Computed values

a-InZnO (In:Zn = 1:5), Zn atom (neighbours O at 1.97, 2.02, 2.03 and 2.10 Å; H at 1.67 Å; nearest metal Zn at 2.73 Å; 1.67 Å from the defect) at interstitial H (charge 0; as H on metal; nearest metals Zn at 1.7 Å, Zn at 1.7 Å, Zn at 2.5 Å, Zn at 2.9 Å and Zn at 3.0 Å) by HSE06 on r2SCAN geometries (remark: a learned potential made the glass; the structure isn't a minimum in HSE06; the isotropic part lacks core polarization; this form is never the stable one in HSE06) -> ⁶⁷Zn isotropic hf coupling -45.1 MHz, ⁶⁷Zn hyperfine principal value (smallest in magnitude) -27.7 MHz, intermediate-magnitude principal value of the ⁶⁷Zn hyperfine tensor -43.9 MHz, principal value of A(⁶⁷Zn) with the largest magnitude -63.7 MHz
amorphous Ga-Zn oxide (Ga:Zn = 1:5), Zn atom (neighbours O at 1.93, 1.98, 2.02 and 2.07 Å; nearest metal Zn at 2.77 Å; 5.26 Å from the defect) at an O vacancy (charge +1; the missing O was bonded to 4 Zn; nearest metals Zn at 1.7 Å, Zn at 1.9 Å, Zn at 2.1 Å, Zn at 2.5 Å and Zn at 3.4 Å) by LAK on r2SCAN geometries (remark: not checked against measurements; a learned potential made the glass; the isotropic part lacks core polarization; this form is never the stable one in HSE06) -> ⁶⁷Zn isotropic hf coupling 5.0 MHz, ⁶⁷Zn hyperfine principal value (smallest in magnitude) 4.5 MHz, intermediate-magnitude principal value of the ⁶⁷Zn hyperfine tensor 4.6 MHz, principal value of A(⁶⁷Zn) with the largest magnitude 6.0 MHz
amorphous InGaZnO4 of low density (5.24 g/cm³), Zn atom (neighbours O at 1.90, 1.99 and 2.12 Å; nearest metal In at 2.96 Å; 2.27 Å from the defect) at an O vacancy (charge +1; the missing O was bonded to 1 In and 3 Zn; nearest metals In at 1.9 Å, Zn at 2.3 Å, Zn at 2.3 Å, Zn at 2.5 Å and Ga at 3.8 Å) by HSE06 on r2SCAN geometries (remark: not checked against measurements; a learned potential made the glass; the isotropic part lacks core polarization; this form is never the stable one in HSE06) -> ⁶⁷Zn isotropic hf coupling 98.0 MHz, ⁶⁷Zn hyperfine principal value (smallest in magnitude) 93.0 MHz, intermediate-magnitude principal value of the ⁶⁷Zn hyperfine tensor 95.0 MHz, principal value of A(⁶⁷Zn) with the largest magnitude 107 MHz
a-GaZnO (Ga:Zn = 1:1), Zn atom (neighbours O at 1.85 and 2.00 Å; nearest metal Ga at 2.71 Å; 2.17 Å from the defect) with the most spin in its sphere at an O vacancy (charge +1; the missing O was bonded to 2 Ga and 1 Zn; nearest metals Ga at 1.9 Å, Zn at 2.2 Å, Ga at 2.9 Å, Ga at 3.0 Å and Ga at 3.6 Å) by LAK on r2SCAN geometries (remark: not checked against measurements; a learned potential made the glass; the isotropic part lacks core polarization; this form is never the stable one in HSE06) -> ⁶⁷Zn isotropic hf coupling 358 MHz, ⁶⁷Zn hyperfine principal value (smallest in magnitude) 346 MHz, intermediate-magnitude principal value of the ⁶⁷Zn hyperfine tensor 349 MHz, principal value of A(⁶⁷Zn) with the largest magnitude 380 MHz
amorphous 1:3:2 indium-gallium-zinc oxide, Zn atom (neighbours O at 1.89, 1.92 and 2.09 Å; nearest metal Ga at 2.92 Å; 2.3 Å from the defect) at an O vacancy (charge +1; the missing O was bonded to 2 In and 2 Zn; nearest metals In at 1.9 Å, In at 2.3 Å, Zn at 2.3 Å, Zn at 2.4 Å and Zn at 3.4 Å) by LAK on r2SCAN geometries (remark: not checked against measurements; a learned potential made the glass; the isotropic part lacks core polarization; this form is never the stable one in HSE06) -> ⁶⁷Zn isotropic hf coupling 62.8 MHz, ⁶⁷Zn hyperfine principal value (smallest in magnitude) 58.0 MHz, intermediate-magnitude principal value of the ⁶⁷Zn hyperfine tensor 60.5 MHz, principal value of A(⁶⁷Zn) with the largest magnitude 70.1 MHz
amorphous In-Ga-Zn oxide (In:Ga:Zn = 1:1:4), Zn atom (neighbours O at 1.94, 1.98 and 2.00 Å; nearest metal Ga at 2.80 Å; 1.84 Å from the defect) at an O vacancy (charge +1; the missing O was bonded to 1 Ga and 2 Zn; nearest metals Zn at 1.8 Å, Ga at 1.9 Å, Zn at 2.3 Å, Zn at 3.5 Å and Zn at 3.6 Å) by HSE06 on r2SCAN geometries (remark: not checked against measurements; a learned potential made the glass; the isotropic part lacks core polarization; this form is never the stable one in HSE06) -> ⁶⁷Zn isotropic hf coupling 180 MHz, ⁶⁷Zn hyperfine principal value (smallest in magnitude) 171 MHz, intermediate-magnitude principal value of the ⁶⁷Zn hyperfine tensor 172 MHz, principal value of A(⁶⁷Zn) with the largest magnitude 198 MHz
amorphous 2:1:3 indium-gallium-zinc oxide, Zn atom (neighbours O at 1.85, 1.93 and 1.99 Å; nearest metal Zn at 2.96 Å; 1.96 Å from the defect) at an O vacancy (charge +1; the missing O was bonded to 1 Ga and 2 Zn; nearest metals Ga at 1.7 Å, Zn at 2.0 Å, Zn at 2.1 Å, Zn at 3.0 Å and Ga at 3.5 Å) by HSE06 on r2SCAN geometries (remark: not checked against measurements; a learned potential made the glass; the isotropic part lacks core polarization; this form is never the stable one in HSE06) -> ⁶⁷Zn isotropic hf coupling 40.5 MHz, ⁶⁷Zn hyperfine principal value (smallest in magnitude) 36.0 MHz, intermediate-magnitude principal value of the ⁶⁷Zn hyperfine tensor 37.6 MHz, principal value of A(⁶⁷Zn) with the largest magnitude 47.8 MHz
amorphous 2:1:2 indium-gallium-zinc oxide, Zn atom (neighbours O at 1.91, 1.97 and 1.99 Å; H at 1.79 Å; nearest metal In at 2.94 Å; 1.79 Å from the defect) at an O vacancy holding two H (charge +1; as two H on metals; the missing O was bonded to 3 In and 1 Zn; nearest metals In at 2.0 Å, Zn at 2.1 Å, In at 2.3 Å, In at 2.5 Å and Zn at 3.6 Å) by LAK on r2SCAN geometries (remark: a learned potential made the glass; the structure isn't a minimum in HSE06; the isotropic part lacks core polarization; this form is never the stable one in HSE06) -> ⁶⁷Zn isotropic hf coupling 0.0 MHz, ⁶⁷Zn hyperfine principal value (smallest in magnitude) -0.9 MHz, intermediate-magnitude principal value of the ⁶⁷Zn hyperfine tensor -2.4 MHz, principal value of A(⁶⁷Zn) with the largest magnitude 3.2 MHz
amorphous 10:1:1 indium-gallium-zinc oxide, Zn atom (neighbours O at 1.95, 1.98, 2.00 and 2.08 Å; H at 1.75 Å; nearest metal In at 3.07 Å; 1.75 Å from the defect) at interstitial H (charge 0; as H on metal; nearest metals Zn at 1.7 Å, In at 2.2 Å, In at 2.8 Å, In at 3.0 Å and Ga at 3.2 Å) by HSE06 on r2SCAN geometries (remark: a learned potential made the glass; the structure isn't a minimum in HSE06; the isotropic part lacks core polarization; this form is never the stable one in HSE06) -> ⁶⁷Zn isotropic hf coupling -36.7 MHz, ⁶⁷Zn hyperfine principal value (smallest in magnitude) -21.1 MHz, intermediate-magnitude principal value of the ⁶⁷Zn hyperfine tensor -37.5 MHz, principal value of A(⁶⁷Zn) with the largest magnitude -51.5 MHz
amorphous Ga-Zn oxide (Ga:Zn = 1:2), Zn atom (neighbours O at 1.92, 1.95, 2.04 and 2.10 Å; nearest metal Zn at 2.86 Å; 4.84 Å from the defect) at an O vacancy (charge +1; the missing O was bonded to 1 Ga and 2 Zn; nearest metals Zn at 1.6 Å, Ga at 1.8 Å, Zn at 2.4 Å, Ga at 3.2 Å and Zn at 3.4 Å) by LAK on r2SCAN geometries (remark: not checked against measurements; a learned potential made the glass; the isotropic part lacks core polarization; this form is never the stable one in HSE06) -> ⁶⁷Zn isotropic hf coupling 4.3 MHz, ⁶⁷Zn hyperfine principal value (smallest in magnitude) 3.3 MHz, intermediate-magnitude principal value of the ⁶⁷Zn hyperfine tensor 3.9 MHz, principal value of A(⁶⁷Zn) with the largest magnitude 5.9 MHz
amorphous 1:2:1 indium-gallium-zinc oxide, Zn atom (neighbours O at 1.91, 1.93 and 1.94 Å; nearest metal Ga at 2.79 Å; 1.96 Å from the defect) at an O vacancy (charge +1; the missing O was bonded to 1 In, 2 Ga and 1 Zn; nearest metals Ga at 1.9 Å, Zn at 2.0 Å, In at 2.3 Å, Ga at 2.5 Å and Ga at 3.1 Å) by HSE06 on r2SCAN geometries (remark: not checked against measurements; a learned potential made the glass; the isotropic part lacks core polarization; this form is never the stable one in HSE06) -> ⁶⁷Zn isotropic hf coupling 79.9 MHz, ⁶⁷Zn hyperfine principal value (smallest in magnitude) 71.2 MHz, intermediate-magnitude principal value of the ⁶⁷Zn hyperfine tensor 71.9 MHz, principal value of A(⁶⁷Zn) with the largest magnitude 96.8 MHz
amorphous 2:1:1 indium-gallium-zinc oxide, Zn atom (neighbours O at 1.87, 1.93, 1.96 and 1.99 Å; nearest metal In at 3.05 Å; 3.72 Å from the defect) at interstitial H (charge 0; as H on metal; nearest metals Zn at 1.7 Å, In at 2.1 Å, Zn at 2.6 Å, In at 2.8 Å and In at 3.0 Å) by LAK on r2SCAN geometries (remark: a learned potential made the glass; the structure isn't a minimum in HSE06; the isotropic part lacks core polarization; this form is never the stable one in HSE06) -> ⁶⁷Zn isotropic hf coupling -8.3 MHz, ⁶⁷Zn hyperfine principal value (smallest in magnitude) -5.3 MHz, intermediate-magnitude principal value of the ⁶⁷Zn hyperfine tensor -8.4 MHz, principal value of A(⁶⁷Zn) with the largest magnitude -11.2 MHz